Simulation summary

Task: estimate the MACE-MPA-0+D3(BJ) (machine-learned potential) result for gamma-Si3N4 [Fd-3m].
Answer: energy relative to the P63/m phase 89.68 meV per atom